First-principles data

Y4AlSeS2 (P2/m); DFT (r2SCAN); shear modulus of elasticity: 46.5 GPa; E-modulus: 116 GPa; Poisson's ratio ν: 0.25; mass per unit volume: 4.66 g/cm3; bulk modulus: 75.9 GPa; elastic anisotropy index Aᵁ: 1.1
CaLaPd2 intermetallic (Amm2); DFT (r2SCAN); shear modulus of elasticity: 23.0 GPa; E-modulus: 61.3 GPa; Poisson's ratio ν: 0.33; mass per unit volume: 6.66 g/cm3; bulk modulus: 61.1 GPa; elastic anisotropy index Aᵁ: 0.45
WMo3Se2S6 (P-6m2); r2SCAN+rVV10; shear modulus of elasticity: 39.3 GPa; E-modulus: 95.8 GPa; Poisson's ratio ν: 0.22; mass per unit volume: 6.09 g/cm3; bulk modulus: 40.2 GPa; elastic anisotropy index Aᵁ: 5.3
Hf3In5 intermetallic (Cmmm); DFT (r2SCAN); shear modulus of elasticity: 49.2 GPa; E-modulus: 126 GPa; Poisson's ratio ν: 0.28; mass per unit volume: 10.6 g/cm3; bulk modulus: 94.8 GPa; elastic anisotropy index Aᵁ: 0.35
Nb4PdIn intermetallic (Cmmm); DFT (r2SCAN); shear modulus of elasticity: 59.6 GPa; E-modulus: 160 GPa; Poisson's ratio ν: 0.34; mass per unit volume: 9.19 g/cm3; bulk modulus: 164 GPa; elastic anisotropy index Aᵁ: 0.36
Tl2Ni(H2P2O7)2·2H2O (P-1); r2SCAN+U+rVV10; shear modulus of elasticity: 12.4 GPa; E-modulus: 32.1 GPa; Poisson's ratio ν: 0.29; mass per unit volume: 4.06 g/cm3; bulk modulus: 21.9 GPa; elastic anisotropy index Aᵁ: 4.6
ZnGeAs2 (R3m); DFT (r2SCAN); shear modulus of elasticity: 33.1 GPa; E-modulus: 84.9 GPa; Poisson's ratio ν: 0.28; mass per unit volume: 5.25 g/cm3; bulk modulus: 65.2 GPa; elastic anisotropy index Aᵁ: 0.55 [observed: ZnGeAs2 (chalcopyrite, I-42d): density = 5.32 g/cm³]
Sr2CoTiO6 (strontium cobalt titanium oxide) (Fm-3m); r2SCAN+U; shear modulus of elasticity: 114 GPa; E-modulus: 283 GPa; Poisson's ratio ν: 0.24; mass per unit volume: 5.59 g/cm3; bulk modulus: 185 GPa; elastic anisotropy index Aᵁ: 0.08
Ag3(CO3)2 (P-1); r2SCAN+rVV10; shear modulus of elasticity: 13.3 GPa; E-modulus: 36.2 GPa; Poisson's ratio ν: 0.37; mass per unit volume: 5.32 g/cm3; bulk modulus: 32.5 GPa; elastic anisotropy index Aᵁ: 9.2
Ti2AsN (R3m); DFT (r2SCAN); shear modulus of elasticity: 128 GPa; E-modulus: 314 GPa; Poisson's ratio ν: 0.23; mass per unit volume: 5.98 g/cm3; bulk modulus: 191 GPa; elastic anisotropy index Aᵁ: 0.09
Ba3CaBi2O9 (P-3m1); DFT (r2SCAN); shear modulus of elasticity: 67.4 GPa; E-modulus: 168 GPa; Poisson's ratio ν: 0.25; mass per unit volume: 7.09 g/cm3; bulk modulus: 111 GPa; elastic anisotropy index Aᵁ: 0.11
Ag6InSn intermetallic (P-6m2); DFT (r2SCAN); shear modulus of elasticity: 27.6 GPa; E-modulus: 75.1 GPa; Poisson's ratio ν: 0.36; mass per unit volume: 9.83 g/cm3; bulk modulus: 89.7 GPa; elastic anisotropy index Aᵁ: 0.11